First-principles data

## quartz-type beryllium difluoride in #152, neutral vacant F site (VF), supercell of 27 atoms, under beryllium-rich conditions
PET-OMat-S (machine-learned potential) results
formation enthalpy: 2.2 eV

## tetragonal NiPtFe6 in #123, neutral vacant Ni site (VNi), 32-atom cell, chemical potentials of the pure elements
DFT-PBEsol results
formation enthalpy: 1.7 eV

## Ru2Cl3Br3 in Amm2, neutral Ru-on-Cl antisite (site 1 of 2), 32-atom cell, from the pure elements
rev-vdW-DF2 results
formation enthalpy: 4.7 eV

## Sb2Te3 in R-3m, neutral Sb-on-Te antisite (3-fold site), 35-atom cell, Te-rich
SevenNet-0+D3(BJ) (machine-learned potential) results
formation enthalpy: 0.8 eV

## orthorhombic Si2CN4 in #41, neutral vacant Si site (VSi), 28-atom cell, chemical potentials of the pure elements
MACE-MPA-0 (machine-learned potential) results
formation enthalpy: 10.2 eV

## monoclinic SnAl4O8 in #12, neutral vacant Al site (VAl) (4-fold site), 26-atom cell, chemical potentials of the pure elements
DFT-r2SCAN results
remark: doubtful: it includes the strain energy of another functional's geometry
formation enthalpy: 13.0 eV

## cubic caesium hexafluorosilicate (Cs2SiF6) in #225, neutral vacant Cs site (VCs), 36-atom cell, chemical potentials of the pure elements
DFT-r2SCAN results
formation enthalpy: 7.9 eV

## 3C-SiC in F-43m, neutral Si vacancy, 54-atom cell, Si-rich
WC results
remark: doubtful: it includes the strain energy of another functional's geometry
formation enthalpy: 7.6 eV

## Sn3SiO8 in Cmmm, neutral O vacancy (next to 3 Sn), 24-atom cell, from the pure elements
DFT (LDA) results
remark: doubtful: it includes the strain energy of another functional's geometry
formation enthalpy: 4.7 eV

## trigonal AlInAsP in #156, neutral P-on-Al antisite defect (PAl), 36-atom cell, chemical potentials of the pure elements
DFT-r2SCAN results
formation enthalpy: 3.0 eV

## monoclinic magnesium metatitanate (MgTiO3) in #12, neutral vacant Ti site (VTi), 30-atom cell, chemical potentials of the pure elements
MACE-MPA-0 (machine-learned potential) results
formation enthalpy: 12.3 eV

## tetragonal RbCsFCl in #99, neutral vacant Cl site (VCl), 32-atom cell, chemical potentials of the pure elements
DFT (LDA) results
remark: doubtful: it includes the strain energy of another functional's geometry
formation enthalpy: 4.7 eV